Computed values

Compound & Space group & Functional & Remark & Result & lab value \\
\hline
PbMgS$_2$ & R3m, no. 160 & PBEsol+U & - & electron effective mass m* 0.54 m0 & - \\
Mg2Zn3O5 & R3m & GGA-PBEsol & - & calculated minimum direct energy gap 1.276 eV & Zn0.6Mg0.4O (alloy, wurtzite, P63mc): optical gap = 4.35 eV (film, 298 K, approximate, excitonic absorption edge, barrier layers, optical transmittance) \\
Fe$_3$Ag & Pm$\bar{3}$m, no. 221 & WC & doubtful & Fermi-surface average of v$_F$ 2.927 10⁵ m/s & - \\
ScAl$_2$P$_2$As & P$\bar{6}$m2, no. 187 & PBE+D3(BJ) & - & atomic volume 24.2 Å3/atom & - \\